Computed values

Formula, Space group, Case, measured, Functional, Remark, Maximum zone-center phonon frequency (no LO-TO splitting) [cm⁻¹]
MgCd2Hg3Te6, "P3m1, #156", -, -, GGA-PBEsol, without LO-TO splitting, 252
γ-CsPbI3, -, -0.8% [100] uniaxial strain, -, CHGNet 0.3.0+D3(BJ) (machine-learned potential), without LO-TO splitting, 92
PbS2, "I4/mcm, #140", -, -, GGA-PBEsol, without LO-TO splitting, 485
Ba3Sc2Cu2O5S2, "I4/mmm, #139", "-2.25% [001] uniaxial strain, lateral dimensions fixed", -, r²SCAN+D3(BJ)-ATM, without LO-TO splitting, 738
CoNiCuAl2, "P3m1, #156", under +1.5% shear between [0001] and [1-100], -, EAM (force field), without LO-TO splitting, 331
pyrite-type SnO2, "Pa-3, #205", under +0.75% shear between [110] and [001], "unstrained SnO2 (rutile, P42/mnm): highest zone-centre phonon 776 cm⁻¹ (B2g Raman)", r²SCAN, without LO-TO splitting, 657
CsRbYInO4, "P2/m, #10", -, -, r²SCAN+D3(BJ), without LO-TO splitting, 492
Zr2PtNiGe2, "P-4m2, #115", -, -, PET-OMat-S (machine-learned potential), without LO-TO splitting, 239